CrFeNiCu (space group P4mm), (110)-oriented surface, 6.9-Å-thick slab by DFT-PBE (remark: doubtful: it includes the strain energy of another functional's geometry) -> E_surf 2.13 J m-2